Calculations on the aqueous Si-N bond scission in Si(OSiH3)(NH2)2-NHSiH3, a silicon oxynitride cluster, by HF in the presence of HCl (3 further explicit waters, etchant at 1 mol/L, its parts already together, associative path) with ωB97M-V/SMD//B3LYP-D4 (remark: this method missed its lab check) yield a Gibbs free energy of the reactant complex relative to the separated reactants at 25 °C of -30.2 kJ mol⁻¹, a first transition-state Gibbs energy referenced to infinitely separated reactants (silicon–fluorine bond formation and 4 hydrogen transfers, 25 °C) of -12.2 kJ mol⁻¹, a ΔG of the first intermediate (adduct) vs. separated reactants at 25 °C of -97.8 kJ mol⁻¹, a Gibbs energy of the Si–O bond-forming transition state (TS2) at 25 °C measured from the reactants at infinite separation of -68.9 kJ mol⁻¹, a free energy of intermediate 2 (an adduct) with respect to the isolated reactants at 25 °C of -100.7 kJ mol⁻¹ and a free energy at 25 °C of the third activated complex (3 hydrogen transfers) with the separated reactants taken as zero of -67.4 kJ mol⁻¹. Calculations on the aqueous cleavage of the Si-Si bond of Si(OH)3-SiH2PH2 (a cluster model of phosphorus-doped silicon) by HF (3 further explicit waters, etchant at 1 mol/L, associative path) with r2SCAN-D4/SMD//B3LYP-D4 (remark: this method missed its lab check) yield a Gibbs free energy of the reactant complex relative to the separated reactants at 25 °C of 14.8 kJ mol⁻¹, a Gibbs free energy change at 25 °C from the separated reactants to transition state 1 (Si-F bond-forming step) of 52.0 kJ mol⁻¹, a ΔG of the first intermediate (adduct) vs. separated reactants at 25 °C of 30.2 kJ mol⁻¹, a Gibbs free energy of TS2 (Si–Si bond cleavage) relative to the separated reactants at 25 °C of 70.0 kJ mol⁻¹, a Gibbs free energy change at 25 °C from the separated reactants to the second intermediate, with the bond broken and a new group bonded to the central atom of 47.2 kJ mol⁻¹ and a ΔG(TS3, H transfer) vs. separated reactants at 25 °C of 41.3 kJ mol⁻¹. With LC-ωPBE-D3(BJ)/SMD//B3LYP-D4, we obtain for Ge-H bond oxidation by H2O2 with HCl in aqueous solution, Ge(GeH3)3-H cluster model of germanium (3 further explicit waters, etchant at 1 mol/L, its parts already together, one-step oxidation) (remark: this method missed its lab check) a Gibbs free energy of the reactant complex relative to the separated reactants at 25 °C of 28.4 kJ mol⁻¹, a relative free energy of the TS (Ge-H and O-O cleavage with Ge-O and H-O formation, separated reactants = 0, 25 °C) of 142.1 kJ mol⁻¹ and a relative free energy of the product complex (PC) at 25 °C, with the sum of the isolated reactants set to zero of -356.1 kJ mol⁻¹. Calculations on the hydrolytic cleavage in water of the silicon–bromine bond on a halogen-etched silicon surface modeled as a Si(SiH3)3–Br cluster (2 further explicit waters, in pure water, associative path) with LC-ωPBE-D3(BJ)/SMD//B3LYP-D4 (remark: this method missed its lab check) yield a Gibbs free energy of the reactant complex relative to the separated reactants at 25 °C of 23.0 kJ mol⁻¹, a G(adduct intermediate) − G(separated reactants) at 25 °C of 15.0 kJ mol⁻¹, a relative Gibbs energy of TS2 (Si-Br cleavage and H transfer, 25 °C, separated reactants = 0) of 19.6 kJ mol⁻¹ and a relative free energy of the product complex (PC) at 25 °C, with the sum of the isolated reactants set to zero of 16.8 kJ mol⁻¹. Calculations on Si-O bond cleavage in Si(C(CH3)3)(OH)2-OSiH3 by H3PO4 in aqueous solution (low-k film or silane monolayer cluster model) (3 further explicit waters, etchant at 1 mol/L, associative path) with LC-ωPBE-D3(BJ)/SMD//B3LYP-D4 (remark: this method missed its lab check) yield a Gibbs free energy of the reactant complex relative to the separated reactants at 25 °C of 17.6 kJ mol⁻¹, a Gibbs free energy of the first transition state (Si-O bond formation and H transfer) relative to the separated reactants at 25 °C of 89.1 kJ mol⁻¹, a ΔG of the first intermediate (adduct) vs. separated reactants at 25 °C of 65.7 kJ mol⁻¹, a free energy of intermediate 2 (an adduct) with respect to the isolated reactants at 25 °C of 98.6 kJ mol⁻¹, a Gibbs energy ΔG at 25 °C of the third intermediate (an adduct) referenced to infinitely separated reactants of 88.7 kJ mol⁻¹ and a ΔG(isolated reactants → Si–O cleavage TS4) at 25 °C of 90.7 kJ mol⁻¹. Calculations on the aqueous Si(OH)3-CH2SiH3 + HF2⁻ reaction (Si-C bond broken, SiC or SiCO cluster model) (3 further explicit waters, etchant at 1 mol/L, associative path) with DLPNO-CCSD(T)/CBS//B3LYP-D4 plus ωB97M-V/SMD solvation (remark: this method missed its lab check) yield a Gibbs free energy of the reactant complex relative to the separated reactants at 25 °C of 13.9 kJ mol⁻¹. Calculations on the aqueous-phase reaction Sc(OH)2(H2O)-NHSc(OH)2(H2O) + H2O2 breaking the Sc-N bond but not the O-O bond of H2O2 (cluster model of ScN) (3 further explicit waters, etchant at 1 mol/L, a path on which the metal first binds the new group) with ωB97M-V/C-PCM//B3LYP-D4 (remark: this method missed its lab check; includes the metal's uptake of water; the metal may hold too few waters; forms with a further bridge, which can be much lower, were left out) yield a Gibbs free energy of the reactant complex relative to the separated reactants at 25 °C of -89.4 kJ mol⁻¹, a Gibbs free energy of the first transition state (Sc-O bond formation and H transfer) relative to the separated reactants at 25 °C of -58.4 kJ mol⁻¹, a free energy at 25 °C of the intermediate with the bond unbroken and a new non-aqua ligand on the metal centre, relative to the isolated reactants of -113.2 kJ mol⁻¹, a relative Gibbs energy of TS2 (Sc-N cleavage and H transfer, 25 °C, separated reactants = 0) of -56.7 kJ mol⁻¹ and a relative free energy of the product complex (PC) at 25 °C, with the sum of the isolated reactants set to zero of -166.2 kJ mol⁻¹. Calculations on the aqueous cleavage of the In-O bond of In(OH)2(H2O)-OGa(OH)2(H2O) (a cluster model of an oxide of In, Ga, Zn or Sn, such as IGZO or ITO) by H2O2 (keeping its O-O bond) (3 further explicit waters, etchant at 1 mol/L, a path on which the metal first binds the new group) with ωB97M-V/SMD//B3LYP-D4 (remark: this method missed its lab check; includes the metal's uptake of water; the metal may hold too few waters; forms with a further bridge, which can be much lower, were left out) yield a Gibbs free energy of the reactant complex relative to the separated reactants at 25 °C of -46.0 kJ mol⁻¹ and a free energy at 25 °C of the third activated complex (cleavage of the In-O bond) with the separated reactants taken as zero of -6.7 kJ mol⁻¹. Calculations on the wet-etch step in which H3PO4 in water breaks the W-O bond of the WO3 cluster model WO2(OH)-OWO2OH (no further explicit waters, etchant at 1 mol/L, a path on which the metal first binds the new group) with ωB97M-V/C-PCM//B3LYP-D4 (remark: this method missed its lab check; includes the metal's uptake of water; the metal may hold too few waters; forms with a further bridge, which can be much lower, were left out) yield a Gibbs free energy of the reactant complex relative to the separated reactants at 25 °C of -0.6 kJ mol⁻¹, a Gibbs free energy change at 25 °C from the separated reactants to transition state 1 (W-O bond-forming step) of -5.9 kJ mol⁻¹, a Gibbs free energy of the first intermediate (bond intact, new non-water ligand on the metal) relative to the separated reactants at 25 °C of -27.5 kJ mol⁻¹, a Gibbs energy of the W–O bond-forming transition state (TS2) at 25 °C measured from the reactants at infinite separation of -18.9 kJ mol⁻¹, a ΔG(separated reactants → Int2) at 25 °C, with the bond still intact and a new ligand other than water on the metal of -35.7 kJ mol⁻¹ and a relative free energy of the product complex (PC) at 25 °C, with the sum of the isolated reactants set to zero of 27.3 kJ mol⁻¹. With r2SCAN-D4/SMD//B3LYP-D4, we obtain for the aqueous cleavage of the Si-C bond of SiF3-C(SiH3)3 (a cluster model of SiC or SiCO) by HF (3 further explicit waters, etchant at 1 mol/L, associative path) (remark: this method missed its lab check) a Gibbs free energy of the reactant complex relative to the separated reactants at 25 °C of 27.9 kJ mol⁻¹, a Gibbs free energy of the first transition state (Si-F bond formation and H transfer) relative to the separated reactants at 25 °C of 33.2 kJ mol⁻¹, a G(adduct intermediate) − G(separated reactants) at 25 °C of 7.7 kJ mol⁻¹, a Gibbs energy at 25 °C of the second transition state, where the Si–C bond is cleaved and hydrogen is transferred, referenced to infinitely separated reactants of 119.3 kJ mol⁻¹ and a relative free energy of the product complex (PC) at 25 °C, with the sum of the isolated reactants set to zero of -69.3 kJ mol⁻¹. Calculations on the aqueous cleavage of the Si-O bond of Si(NH2)2(OH)-OSiH3 (a cluster model of silicon oxynitride) by H3PO4 with H3O⁺ (3 further explicit waters, etchant at 1 mol/L, its parts already together, associative path) with ωB97M-V/SMD//B3LYP-D4 (remark: this method missed its lab check) yield a Gibbs free energy of the reactant complex relative to the separated reactants at 25 °C of -12.2 kJ mol⁻¹, a Gibbs free energy of the first transition state (Si-O bond formation and H transfer) relative to the separated reactants at 25 °C of -7.8 kJ mol⁻¹, a ΔG of the first intermediate (adduct) vs. separated reactants at 25 °C of -34.7 kJ mol⁻¹, a Gibbs free energy of the second transition state (H transfer) relative to the separated reactants at 25 °C of -12.8 kJ mol⁻¹, a free energy of intermediate 2 (an adduct) with respect to the isolated reactants at 25 °C of -20.6 kJ mol⁻¹ and a ΔG(TS3, H transfer) vs. separated reactants at 25 °C of -6.1 kJ mol⁻¹. Calculations on Si–H bond cleavage in the silicon cluster model Si(SiH3)3-H by OH⁻ in aqueous solution (6 further explicit waters, etchant at 1 mol/L, associative path) with r2SCAN-D4/SMD//B3LYP-D4 (remark: this method missed its lab check) yield a Gibbs free energy of the reactant complex relative to the separated reactants at 25 °C of 27.8 kJ mol⁻¹, a Gibbs free energy change at 25 °C from the separated reactants to transition state 1 (Si-O bond-forming step) of 56.6 kJ mol⁻¹, a G(adduct intermediate) − G(separated reactants) at 25 °C of 44.0 kJ mol⁻¹, a Gibbs free energy of TS2 (Si–H bond cleavage with H transfer) relative to the separated reactants at 25 °C of 72.9 kJ mol⁻¹ and a relative free energy of the product complex (PC) at 25 °C, with the sum of the isolated reactants set to zero of -55.1 kJ mol⁻¹. With PBE0-D3(BJ)/SMD//B3LYP-D4, we obtain for the aqueous cleavage of the Si-O bond of SiF-O at a bridgehead of the cage Si(OSiH2O)3SiH (a cluster model of SiO2) by HF (3 further explicit waters, etchant at 1 mol/L, associative path) (remark: this method missed its lab check) a Gibbs free energy of the reactant complex relative to the separated reactants at 25 °C of 36.1 kJ mol⁻¹, a Gibbs free energy of the first transition state (Si-F bond formation and H transfer) relative to the separated reactants at 25 °C of 60.4 kJ mol⁻¹, a ΔG of the first intermediate (adduct) vs. separated reactants at 25 °C of 41.5 kJ mol⁻¹, a free energy of intermediate 2 (an adduct) with respect to the isolated reactants at 25 °C of 43.4 kJ mol⁻¹, a free energy at 25 °C of the third activated complex (cleavage of the Si-O bond) with the separated reactants taken as zero of 45.9 kJ mol⁻¹ and a relative free energy of the product complex (PC) at 25 °C, with the sum of the isolated reactants set to zero of 14.0 kJ mol⁻¹. With r2SCAN-D4/SMD//B3LYP-D4, we obtain for the aqueous cleavage of the Si-O bond of Si(CH3)F2-OSiH3 (a cluster model of a low-k organosilicate) by OH⁻ (3 further explicit waters, etchant at 1 mol/L, associative path) (remark: this method missed its lab check) a Gibbs free energy of the reactant complex relative to the separated reactants at 25 °C of 34.0 kJ mol⁻¹, a Gibbs free energy of the first transition state (Si-O bond formation and H transfer) relative to the separated reactants at 25 °C of 32.7 kJ mol⁻¹, a G(adduct intermediate) − G(separated reactants) at 25 °C of -25.8 kJ mol⁻¹, a G(TS2) − G(separated reactants) for the Si–O bond-breaking step at 25 °C of 14.7 kJ mol⁻¹ and a relative free energy of the product complex (PC) at 25 °C, with the sum of the isolated reactants set to zero of -19.4 kJ mol⁻¹. Calculations on the aqueous cleavage of the Si-Si bond of Si(SiH3)3-SiH3 (a cluster model of silicon) by F⁻ with NH4⁺ (3 further explicit waters, etchant at 1 mol/L, its parts already together, direct path with no adduct) with LC-ωPBE-D3(BJ)/SMD//B3LYP-D4 (remark: this method missed its lab check) yield a Gibbs free energy of the reactant complex relative to the separated reactants at 25 °C of 29.6 kJ mol⁻¹, a G_rel of the intermediate after bond scission and attachment of a new group to the center (25 °C, reference: separated reactants) of 137.2 kJ mol⁻¹, a Gibbs free energy of the second transition state (H transfer) relative to the separated reactants at 25 °C of 148.0 kJ mol⁻¹ and a relative free energy of the product complex (PC) at 25 °C, with the sum of the isolated reactants set to zero of 23.3 kJ mol⁻¹. Calculations on H2SO5-driven aqueous oxidation of Si-H in the Si(OSiH3)3-H model cluster of native silicon oxide (3 further explicit waters, etchant at 1 mol/L, its parts already together, multistep oxidation) with ωB97M-V/SMD//B3LYP-D4 (remark: this method missed its lab check) yield a Gibbs free energy of the reactant complex relative to the separated reactants at 25 °C of 34.9 kJ mol⁻¹, a G(adduct intermediate) − G(separated reactants) at 25 °C of 82.4 kJ mol⁻¹, a free-energy barrier height of TS2 vs. free reactants (H–O made, Si–H and O–O broken, 2 H transferred), 25 °C of 126.8 kJ mol⁻¹ and a relative free energy of the product complex (PC) at 25 °C, with the sum of the isolated reactants set to zero of -433.9 kJ mol⁻¹.